PBEsol predicts that a neutral Fe vacancy (next to 3 Fe and 7 Ga) in ScFe5Ga7 (space group Cm) (26-atom cell) has a mean density of states in a window of roughly ±0.4 eV centred on EF of 0.640 states/eV per atom, a spin polarisation near the Fermi level of -16.21 %, a total spin moment ms of the cell of 14.36 μB and a largest atomic spin magnetic moment of 2.093 μB.

AM05 predicts that the (001) surface of GeO2 (space group C2/m) (19.6 Å film) has an ionisation energy of 8.11 eV.

r2SCAN predicts that a neutral interstitial H atom (H(i)) in ordered PtSSe0.75Te0.25 (space group P3m1) (36-atom host supercell, chemical potentials taken from the elemental phases) (remark: doubtful: it includes the strain energy of another functional's geometry) has a formation energy E_f of 0.53 eV.

r2SCAN predicts that Pd3Ti3SiGe2 (space group P-62m) has a mass per unit volume of 7.698 g/cm3, an average nearest-neighbour interatomic distance of 2.551 angstrom, a unit-cell edge length a of 6.564 angstrom, a cell parameter along the c axis of 3.678 angstrom, an average bond length from Ge to its 9 closest atoms of 2.637 angstrom and an average bond length from Si to its 9 closest atoms of 2.546 angstrom.

PBEsol predicts that an Ag atom occupying a Ni lattice site (AgNi) in Ni2Ti3Si4 (space group C2/m) (substituted fraction x = 1/8) has a mean density of states in a window of roughly ±0.4 eV centred on EF of 0.513 states/eV per atom.

r2SCAN+SOC predicts that a neutral vacancy on the Rh sublattice (VRh) (site 1 of 2) in Al2RhRu2Ta (space group P4mm) (48-atom host supercell) has a mean density of states in a window of roughly ±0.4 eV centred on EF of 0.528 states/eV per atom.

PET-OMAD-S (machine-learned potential) gives Mo5NbTi (space group Fmm2) a bulk elastic modulus of 206 GPa.

r2SCAN+rVV10+SOC gives the (110) surface plane of PtCaH4 (space group Immm) (d_slab = 12.0 Å) an ionisation energy of 5.60 eV.

r2SCAN+rVV10 predicts that the (100) surface plane of ZrMn2Ge2 (space group I4/mmm) (d_slab = 7.5 Å) (remark: doubtful: it includes the strain energy of another functional's geometry) has a surface energy σ of 1.99 J/m².

PBEsol+SOC gives a neutral O vacancy in UOF4 (space group R3m) (36-atom cell) (remark: doubtful: the moment doesn't fit the electron count, so bands are partly filled on this k-mesh) a total spin moment ms of the cell of 1.262 μB, a largest atomic spin magnetic moment of 0.656 μB and a largest absolute orbital contribution to an atom's magnetic moment of 0.788 μB.

PBEsol predicts that P substituting for As in Cu9SbAs2S12 (space group I-42m) (1 in 4) (remark: doubtful: it relaxed to a cell whose proportions differ from the given one's by over 8%) has a mean density of states in a window of roughly ±0.4 eV centred on EF of 0.258 states/eV per atom.

PBEsol gives the (100) surface plane of USiSe (space group I4/mmm) (d_slab = 7.7 Å) an average nearest-neighbour interatomic distance of 2.702 angstrom, a slab thickness between the outermost nuclei of 6.389 angstrom and a shortest interatomic contact of 2.502 angstrom.

PBEsol gives PbLiNaK2O4 (space group Cm) (remark: doubtful) a directionally averaged hole effective mass (harmonic mean) of 3.600 m_0.

PBEsol gives a Si atom occupying an Al lattice site (SiAl) in AlCo2Mn (space group P4/mmm) (substituted fraction x = 1/8) a substitutional energy of -0.57 eV.

optPBE-vdW predicts that an As atom occupying a Sn lattice site (AsSn) (site 4 of 6) in Sn3InCuAu (space group P3m1) (substituted fraction x = 1/18) (remark: doubtful: it includes the strain energy of another functional's geometry) has a substitutional energy of 0.08 eV.

PBEsol gives Ca4CuNi3Si8 (space group C2/m) a calculated Eg of 0.00 eV.

r2SCAN+D3(BJ)-ATM predicts that a neutral vacancy on the Ba sublattice (VBa) in Ti5Ba2O9 (space group P4/mmm) (32-atom host supercell) has a mean density of states in a window of roughly ±0.4 eV centred on EF of 0.341 states/eV per atom.

CAM-B3LYP predicts that Zn8Se3Te5 (space group P3m1) has a calculated largest eigenvalue gap in the neighborhood of the Fermi level of 3.920 eV and a calculated E_gap (HOMO-LUMO) of 3.920 eV.

PBEsol predicts that the (10-10) surface plane of AlCuZr (space group P-62m) (d_slab = 11.3 Å) has a surface energy σ of 2.22 J/m².

GAM gives the (101) surface plane of Al5Cu2 (space group I4/mmm) (d_slab = 8.3 Å) a work function of 3.95 eV.

PBEsol predicts that the (11-20) surface plane of Ce2N2Se (space group P-3m1) (d_slab = 7.8 Å) has an ionisation energy of 4.23 eV.

r2SCAN predicts that Zr2Nb2B3 (space group C2/m) has an enthalpy of formation of -0.55 eV atom⁻¹.

PBEsol gives a film, in (0001) orientation, of Cr3N2 (~7 Å thick) a mean density of states in a window of roughly ±0.2 eV centred on EF of 0.954 states/eV per atom.

PBEsol gives a Pt atom occupying a Nb lattice site (PtNb) in ζ-Nb2O5 (substituted fraction x = 1/8) a calculated E_gap (HOMO-LUMO) of 0.000 eV.

PBEsol predicts that ZnCa5O6 (space group C2/m) has a bulk elastic modulus of 122 GPa.

r2SCAN gives the (100) surface plane of AgBaF5 (space group P-1) (d_slab = 8.3 Å) an average nearest-neighbour interatomic distance of 2.086 angstrom, a slab thickness between the outermost nuclei of 8.200 angstrom and a shortest interatomic contact of 1.911 angstrom.

r2SCAN gives a Zr atom occupying a Nb lattice site (ZrNb) in NbKO3 (space group Fd-3m) (substituted fraction x = 1/8) a substitutional energy of 0.91 eV.

HSE06 gives a neutral vacancy on the Ir sublattice (VIr) (next to 4 Ir, 4 W and 4 Zn) in ZnIr3W2 (space group P4/mmm) (24-atom host supercell) a mean density of states in a window of roughly ±0.4 eV centred on EF of 0.378 states/eV per atom.

r2SCAN predicts that a Te atom occupying a Se lattice site (TeSe) in ordered ZnS0.2Se0.8 (space group I-4) (substituted fraction x = 1/16) has a substitutional energy of 0.76 eV.

r2SCAN gives Cr2ZnTe4 (space group Fd-3m) a unit-cell edge length a of 11.41 angstrom.

HISS gives the (100) surface plane of AgAu3 (space group I4/mmm) (d_slab = 8.1 Å) (remark: doubtful) a mean density of states in a window of roughly ±0.2 eV centred on EF of 0.265 states/eV per atom.

SevenNet-0 (machine-learned potential) gives Pt4Si (space group P4/nmm) a volume of 15.7 A^3/atom.